1. (100) surface of β-ZrF4, ligand transfer F* + SiHCl(CH3)2 → Cl* + SiHF(CH3)2, which hands Cl to a top Zr atom (originally bonded to 6 F), 1.54 nm^2 surface supercell: RPBE//r2SCAN+rVV10 (remark: r2SCAN+rVV10 missed its lab check on barriers; a more strongly bound state lies off this path) overall activation barrier including product desorption (maximum energy increase from any state to a subsequent one) 1.10 eV
2. non-crystalline In-Ga oxide of metal composition In:Ga = 1:2, O atom (bonded to 1 In and 3 Ga; to 1 In and 2 Ga without the defect; 2.80 Å from the defect) at an O vacancy holding one H (charge -1; as H on metal; the missing O was bonded to 1 In and 2 Ga; nearest metals Ga at 1.6 Å, In at 1.7 Å, Ga at 2.1 Å, Ga at 3.2 Å and Ga at 3.8 Å): HSE06 on r2SCAN geometries (remark: such values missed their lab check; a learned potential made the glass; metals trap two of the electrons, and in HSE06 such forms are almost never as stable as charge +1) oxygen-17 quadrupolar coupling C_Q 3.01 MHz
3. zinc-blende GaSb (F-43m), interstitial Na, in the lowest form on its migration path: HSE (remark: not checked against measurements) triply degenerate eigenvalue of the elastic dipole tensor (q = +1, E_F = E_v, > 0 for dilatation of the crystal) 5.9 eV
4. tetragonal MgZnSe2 (P-4m2), barium dopant on a zinc site, ordered phase of the alloy: r2SCAN+rVV10 with HSE06 band edges + a polaron self-interaction correction (remark: the host's gap may be too narrow) (+/0) thermodynamic transition level above the valence band edge 0.32 eV, (+/0) thermodynamic transition level below the conduction band edge 2.62 eV
5. (0001)-oriented GaN with NH2 (θ = 0.75) and NH3 (θ = 0.25) on separate top Ga atoms, after Cl-for-NH2 substitution at an areal density of 5.7 × 10¹⁴ cm⁻², 1.05 nm^2 surface supercell: rev-vdW-DF2//r2SCAN+rVV10 (remark: the polar slab has an unscreened field) ΔE_vac vs. the unmodified surface (referenced to the potential deep in the slab) 1.26 eV
6. t-HfO2:Lu (P42/nmc) with 6.25% Lu on the cation sublattice and 1.56% charge-compensating V_O on the O sublattice, coherent with the (001) plane of the polar phase at +2% biaxial strain, in its own most stable orientation, one SQS supercell (Hf30Lu2O63): r2SCAN+rVV10 (remark: not checked against measurements; the tetragonal cell is distorted, and is tetragonal only on average) shortest edge length of the pseudo-cubic unit cell 5.067 Å, pseudocubic lattice parameter b_pc, with a_pc ≤ b_pc ≤ c_pc 5.130 Å, longest cell edge in the pseudocubic setting 5.343 Å
7. adsorbed C2H6 on Rh(100): detailed balance with unit sticking on optB88-vdW//rev-vdW-DF2 (remark: the same calculation in rev-vdW-DF2 missed its lab check on binding energies) log10(k_d/s⁻¹) for desorption at 200 °C 10.5, log10(k_d/s⁻¹) for desorption at 300 °C 11.0, log10(k_d/s⁻¹) for desorption at 400 °C 11.4
8. SiH2Cl2 adsorbed on Si-terminated MnP-type RhSi(011) (axes b < a < c) precovered with 12.6 Si per nm², cell cross-section 1.58 nm^2: RPBE//rev-vdW-DF2 (remark: the same calculation in rev-vdW-DF2 missed its lab check on clean surfaces; the search may have missed a lower arrangement of the layer) binding energy to the surface (negative if bound) 0.22 eV